{"formula": "adsorbed HCN on Rh(100)", "xc": "detailed balance with unit sticking on rev-vdW-DF2", "remark": "this method missed its lab check on binding energies", "log10 of the desorption rate constant in s⁻¹ at 200 °C": -6.0, "log10 of the desorption rate constant in s⁻¹ at 300 °C": -2.0, "log10 of the desorption rate constant in s⁻¹ at 400 °C": 0.8}
{"formula": "CH3C(CH2)CH3 on Al/Cu-terminated η2-CuAl(001) (axis setting b < c < a)", "xc": "detailed balance with unit sticking on optB88-vdW//rev-vdW-DF2", "remark": "the same calculation in rev-vdW-DF2 missed its lab check on binding energies", "log10 of the desorption rate constant in s⁻¹ at 200 °C": 4.6, "log10 of the desorption rate constant in s⁻¹ at 300 °C": 6.9, "log10 of the desorption rate constant in s⁻¹ at 400 °C": 8.4}
{"formula": "NiCp(NO) adsorbed on Al-terminated NiAl(100)", "xc": "detailed balance with unit sticking on rev-vdW-DF2", "remark": "this method missed its lab check on binding energies; an adsorbate's ring lies on the surface, and has nearly left its metal", "log10 of the desorption rate constant in s⁻¹ at 200 °C": -23.0, "log10 of the desorption rate constant in s⁻¹ at 300 °C": -15.8, "log10 of the desorption rate constant in s⁻¹ at 400 °C": -10.8}
{"formula": "HI on (110)-oriented tetragonal MoSi2 with a mixed Mo/Si terminating layer", "xc": "detailed balance with unit sticking on r²SCAN+rVV10//rev-vdW-DF2", "remark": "the same calculation in rev-vdW-DF2 missed its lab check on binding energies", "log10 of the desorption rate constant in s⁻¹ at 200 °C": 6.5, "log10 of the desorption rate constant in s⁻¹ at 300 °C": 7.9, "log10 of the desorption rate constant in s⁻¹ at 400 °C": 8.9}
{"formula": "cyclo[CH2CH2CH2CHCH] adsorbed on Al-terminated Ni2Al3(10-11)", "xc": "detailed balance with unit sticking on optB88-vdW//rev-vdW-DF2", "remark": "the same calculation in rev-vdW-DF2 missed its lab check on binding energies", "log10 of the desorption rate constant in s⁻¹ at 200 °C": -0.2, "log10 of the desorption rate constant in s⁻¹ at 300 °C": 2.9, "log10 of the desorption rate constant in s⁻¹ at 400 °C": 5.1}
{"formula": "PH3 adsorbed on Si-terminated Mo5Si3(110)", "xc": "detailed balance with unit sticking on RPBE//rev-vdW-DF2", "remark": "the same calculation in rev-vdW-DF2 missed its lab check on binding energies", "log10 of the desorption rate constant in s⁻¹ at 200 °C": 8.9, "log10 of the desorption rate constant in s⁻¹ at 300 °C": 10.2, "log10 of the desorption rate constant in s⁻¹ at 400 °C": 11.1}
{"formula": "CH3NCH2 adsorbed on θ-CuAl2(101) (Al/Cu-terminated)", "xc": "detailed balance with unit sticking on r²SCAN+rVV10//rev-vdW-DF2", "remark": "the same calculation in rev-vdW-DF2 missed its lab check on binding energies", "log10 of the desorption rate constant in s⁻¹ at 200 °C": -0.3, "log10 of the desorption rate constant in s⁻¹ at 300 °C": 2.9, "log10 of the desorption rate constant in s⁻¹ at 400 °C": 5.1}
{"formula": "AlCl3 adsorbed on Al/Ru-terminated RuAl(110)", "xc": "detailed balance with unit sticking on rev-vdW-DF2", "remark": "this method missed its lab check on binding energies", "log10 of the desorption rate constant in s⁻¹ at 200 °C": -7.3, "log10 of the desorption rate constant in s⁻¹ at 300 °C": -3.2, "log10 of the desorption rate constant in s⁻¹ at 400 °C": -0.4}
{"formula": "C2H6 surface species on ScSi(010) with Sc and Si in the topmost layer (axis lengths c < a < b)", "xc": "detailed balance with unit sticking on rev-vdW-DF2", "remark": "this method missed its lab check on binding energies", "log10 of the desorption rate constant in s⁻¹ at 200 °C": 11.0, "log10 of the desorption rate constant in s⁻¹ at 300 °C": 11.6, "log10 of the desorption rate constant in s⁻¹ at 400 °C": 11.9}
{"formula": "acetylacetonato complex Ir(acac)(CO)2 adsorbed on the (100) face of iridium", "case": "acac: acetylacetonate", "xc": "detailed balance with unit sticking on r²SCAN+rVV10//rev-vdW-DF2", "remark": "the same calculation in rev-vdW-DF2 missed its lab check on binding energies", "log10 of the desorption rate constant in s⁻¹ at 200 °C": -24.5, "log10 of the desorption rate constant in s⁻¹ at 300 °C": -16.9, "log10 of the desorption rate constant in s⁻¹ at 400 °C": -11.6}
{"formula": "(CH3)3CNH2 adsorbed on Pt(111)", "xc": "detailed balance with unit sticking on r²SCAN+rVV10//rev-vdW-DF2", "remark": "the same calculation in rev-vdW-DF2 missed its lab check on binding energies", "log10 of the desorption rate constant in s⁻¹ at 200 °C": -1.3, "log10 of the desorption rate constant in s⁻¹ at 300 °C": 1.9, "log10 of the desorption rate constant in s⁻¹ at 400 °C": 4.1}